{"formula": "Cs2TeO4", "sg": "I4/mmm", "xc": "DFT-r2SCAN", "hole eff. mass (directional harmonic avg.) [m_e]": 1.723}
{"formula": "GaIrMgZr", "sg": "F-43m, cubic", "xc": "DFT (LDA)", "hole eff. mass (directional harmonic avg.) [m_e]": 0.533, "Hill shear modulus [GPa]": 54.41, "VRH Young's modulus [GPa]": 146.7, "elastic stiffness constant C11 [GPa]": 187.4, "elastic stiffness constant C12 [GPa]": 147.7}
{"formula": "AlGa6N7", "sg": "I-4m2, tetragonal", "xc": "DFT (LDA)", "hole eff. mass (directional harmonic avg.) [m_e]": 0.442}
{"formula": "Ge2HfO8Zr", "sg": "Cm, monoclinic", "xc": "DFT-r2SCAN", "hole eff. mass (directional harmonic avg.) [m_e]": 3.665}